Calculated properties

| Compound | Symmetry | Functional | Mean distance from the Lu site to its 8 nearest neighbours [Å] |
|---|---|---|---|
| LaLuTa2O8 | C2 | PBE | 2.367 |